{"compound": "Li2Te(110) (Fm-3m) on top of CuInTe2(110) (I-42d)", "method": "r2SCAN+rVV10 with HSE06 band edges", "valence band offset of Li2Te with respect to CuInTe2 [eV]": -0.89, "conduction band offset of Li2Te with respect to CuInTe2 [eV]": 1.20}
{"compound": "InGaP2(100) (P-4m2) [zincblende (110)] on top of CuBr(110) (F-43m)", "method": "r2SCAN+rVV10 with dielectric-dependent hybrid r2SCAN band edges", "remark": "not checked against measurements", "valence band offset of InGaP2 with respect to CuBr [eV]": 0.47, "conduction band offset of InGaP2 with respect to CuBr [eV]": -0.31}
{"compound": "P-3m1 Er2O2Se(0001) on Pm-3m CsHgF3(100)", "method": "r2SCAN+rVV10 with HSE06 band edges", "remark": "4f levels left out", "valence band offset of Er2O2Se with respect to CsHgF3 [eV]": 2.18, "conduction band offset of Er2O2Se with respect to CsHgF3 [eV]": 2.83}
{"compound": "I41/a BaMoO4(101) on P2/c LuTaO4(010)", "method": "r2SCAN+rVV10 with HSE06 band edges", "valence band offset of BaMoO4 with respect to LuTaO4 [eV]": -0.39, "conduction band offset of BaMoO4 with respect to LuTaO4 [eV]": -0.58}
{"compound": "MoS2(0001) (R3m) on top of CeO2(111) (Fm-3m)", "method": "r2SCAN+rVV10 with HSE06 band edges", "valence band offset of MoS2 with respect to CeO2 [eV]": 1.31, "conduction band offset of MoS2 with respect to CeO2 [eV]": -0.75}
{"compound": "HgCdTe2(112) (P-4m2) [zincblende (110)] on top of ZnSnSb2(110) (I-42d), coincidence cell 4", "method": "HSE06", "remark": "not checked against measurements", "valence band offset of HgCdTe2 with respect to ZnSnSb2 [eV]": -0.48, "conduction band offset of HgCdTe2 with respect to ZnSnSb2 [eV]": -0.38}
{"compound": "Fdd2 PdF4(110) on P42/nmc ZrO2(101)", "method": "r2SCAN+rVV10 with HSE06 band edges", "valence band offset of PdF4 with respect to ZrO2 [eV]": -0.51, "conduction band offset of PdF4 with respect to ZrO2 [eV]": -3.24}
{"compound": "P-3m1 BaMg2P2(0001) on I-42m Cu2HgGeS4(110)", "method": "r2SCAN+rVV10 with HSE06 band edges", "valence band offset of BaMg2P2 with respect to Cu2HgGeS4 [eV]": -0.03, "conduction band offset of BaMg2P2 with respect to Cu2HgGeS4 [eV]": 0.64}